crystal  space group  system  functional  remark  isotropic hyperfine interaction with the oxygen-17 nucleus [MHz]  anisotropic ¹⁷O hyperfine coupling constant b (A∥ = a + 2b) [MHz]
monoclinic HfO2  P21/c  La on Hf's site next to Ta on Hf's site, charge -1, spin 1/2, about C1 symmetry, nucleus: O with 1 Hf at 2.01 Å, 1 Ta at 2.02 Å and 1 La at 2.40 Å, 2.02 Å from the atom with the most spin  r2SCAN on HSE06 geometries  in a test radical the isotropic part was over 25% off the all-electron value  0.87  -3.27